First-principles data

| compound | space group | system | functional | result |
|---|---|---|---|---|
| AlScN2 | P3m1 | -1.2% biaxial strain in the (0001) plane | DFT (LDA) | strain energy 2.092 meV atom⁻¹; direction-averaged in-plane stress σ_ip (positive for tension) -2.395 GPa |
| zinc-blende aluminum phosphide | F-43m | +2% biaxial strain in the (001) plane | DFT-r2SCAN | strain energy 6.857 meV atom⁻¹; direction-averaged in-plane stress σ_ip (positive for tension) 2.631 GPa |
| BN (boron nitride) | F-43m | -2% biaxial strain in the (111) plane | PET-OMat-S (machine-learned potential) | strain energy 15.59 meV atom⁻¹; direction-averaged in-plane stress σ_ip (positive for tension) -21.85 GPa |
| zinc-blende ZnSe | F-43m | -2.4% biaxial strain in the (001) plane, other dimensions held | rSCAN | strain energy 13.87 meV atom⁻¹; direction-averaged in-plane stress σ_ip (positive for tension) -3.933 GPa |
| AlB2-type scandium diboride | P6/mmm | +3% shear strain between [11-20] and [0001] | CHGNet 0.3.0 (machine-learned potential) | strain energy 1.912 meV atom⁻¹; shearing stress 2.024 GPa |
| AlBP2 | R3m | +1.6% uniaxial strain along [0001] | optB88-vdW | strain energy 3.150 meV atom⁻¹; uniaxial stress σ (positive in tension) 3.765 GPa |
| 3C-silicon carbide | F-43m | -1.6% uniaxial strain along [110] | Tersoff (force field) | strain energy 3.740 meV atom⁻¹; uniaxial stress σ (positive in tension) -7.224 GPa |
| rock-salt TiN | Fm-3m | +1% biaxial strain in the (110) plane, other dimensions held | MEAM (force field) | strain energy 4.181 meV atom⁻¹; direction-averaged in-plane stress σ_ip (positive for tension) 6.805 GPa |
| Si2GeSn | P-4m2 | -1.5% biaxial strain in the (001) plane, other dimensions held | DFT-PBE | strain energy 5.605 meV atom⁻¹; direction-averaged in-plane stress σ_ip (positive for tension) -2.386 GPa |
| cubic lithium iodide | - | +2% uniaxial strain along [001] | DFT-PBE | strain energy 0.885 meV atom⁻¹; uniaxial stress σ (positive in tension) 0.497 GPa |
| B1 hafnium nitride | - | +3% uniaxial strain along [001], other dimensions held | SevenNet-l3i5 (machine-learned potential) | strain energy 14.59 meV atom⁻¹; uniaxial stress σ (positive in tension) 12.69 GPa |
| rock-salt CaSe | Fm-3m | +2% biaxial strain in the (001) plane, other dimensions held | r²SCAN+rVV10 | strain energy 8.305 meV atom⁻¹; direction-averaged in-plane stress σ_ip (positive for tension) 2.506 GPa |
| Al2InP2As | I-4m2 | -3% biaxial strain in the (001) plane | PET-OMAD-S (machine-learned potential) | strain energy 13.20 meV atom⁻¹; direction-averaged in-plane stress σ_ip (positive for tension) -3.211 GPa |
| zinc-blende BP | F-43m | -2% uniaxial strain along [111] | revPBE | strain energy 6.072 meV atom⁻¹; uniaxial stress σ (positive in tension) -8.351 GPa |
| body-centered cubic niobium | - | -3% uniaxial strain along [110], other dimensions held | PET-OMAD-S (machine-learned potential) | strain energy 9.203 meV atom⁻¹; uniaxial stress σ (positive in tension) -5.735 GPa |
| antiperovskite Sr3NSb | - | +0.8% biaxial strain in the (111) plane | DFT (LDA) | strain energy 1.277 meV atom⁻¹; direction-averaged in-plane stress σ_ip (positive for tension) 0.962 GPa |
| fluorite-type strontium chloride | - | +0.5% biaxial strain in the (110) plane | PET-MAD-S 1.6 (machine-learned potential) | strain energy 0.254 meV atom⁻¹; direction-averaged in-plane stress σ_ip (positive for tension) 0.281 GPa |
| galena (lead sulfide) | - | +3.6% biaxial strain in the (001) plane, other dimensions held | DFT-r2SCAN | strain energy 28.99 meV atom⁻¹; direction-averaged in-plane stress σ_ip (positive for tension) 4.420 GPa |
| rhombohedral antimony | - | -1% biaxial strain in the (0001) plane | optB88-vdW | strain energy 1.867 meV atom⁻¹; direction-averaged in-plane stress σ_ip (positive for tension) -0.908 GPa |
| antifluorite Na2S | Fm-3m | +3% biaxial strain in the (110) plane, other dimensions held | MACE-MPA-0 (machine-learned potential) | strain energy 9.578 meV atom⁻¹; direction-averaged in-plane stress σ_ip (positive for tension) 2.026 GPa |
| antifluorite rubidium selenide | - | -0.75% biaxial strain in the (001) plane | DFT-PBEsol | strain energy 0.684 meV atom⁻¹; direction-averaged in-plane stress σ_ip (positive for tension) -0.224 GPa |
| AlGa2N3 | P3m1 | -1% biaxial strain in the (0001) plane | PET-OMAD-S (machine-learned potential) | strain energy 3.049 meV atom⁻¹; direction-averaged in-plane stress σ_ip (positive for tension) -4.478 GPa |
| B1 strontium oxide | - | +0.5% biaxial strain in the (111) plane | rigid-ion Morse (force field) | strain energy 0.298 meV atom⁻¹; direction-averaged in-plane stress σ_ip (positive for tension) 0.559 GPa |
| cubic boron arsenide | - | -1.2% biaxial strain in the (110) plane | DFT (LDA) | strain energy 4.495 meV atom⁻¹; direction-averaged in-plane stress σ_ip (positive for tension) -4.625 GPa |
| zinc-blende gallium phosphide | - | -0.75% biaxial strain in the (001) plane | MACE-MPA-0 (machine-learned potential) | strain energy 0.889 meV atom⁻¹; direction-averaged in-plane stress σ_ip (positive for tension) -0.909 GPa |
| C (carbon) | Fd-3m | -2% biaxial strain in the (001) plane | PET-OMAD-S+D3(BJ) (machine-learned potential) | strain energy 15.89 meV atom⁻¹; direction-averaged in-plane stress σ_ip (positive for tension) -23.87 GPa |
| AlCaSiH | P3m1 | -3% biaxial strain in the (0001) plane, other dimensions held | PBEsol+D3 | strain energy 21.48 meV atom⁻¹; direction-averaged in-plane stress σ_ip (positive for tension) -7.255 GPa |
| Ta | Im-3m | +2% biaxial strain in the (001) plane | PET-OMAD-S (machine-learned potential) | strain energy 5.009 meV atom⁻¹; direction-averaged in-plane stress σ_ip (positive for tension) 2.404 GPa |
| wurtzite gallium nitride | - | -3% biaxial strain in the (0001) plane, other dimensions held | GFN1-xTB (tight binding) | strain energy 18.72 meV atom⁻¹; direction-averaged in-plane stress σ_ip (positive for tension) -8.247 GPa |
| half-Heusler NiYSb | - | +3.6% biaxial strain in the (001) plane, other dimensions held | DFT-PBEsol | strain energy 37.54 meV atom⁻¹; direction-averaged in-plane stress σ_ip (positive for tension) 7.522 GPa |
| NaInSe2 | R-3m | +2.4% biaxial strain in the (0001) plane | PBE+rVV10L | strain energy 7.897 meV atom⁻¹; direction-averaged in-plane stress σ_ip (positive for tension) 2.113 GPa |
| zinc-blende indium phosphide | F-43m | -1% uniaxial strain along [111] | DFT-PBEsol | strain energy 0.926 meV atom⁻¹; uniaxial stress σ (positive in tension) -1.089 GPa |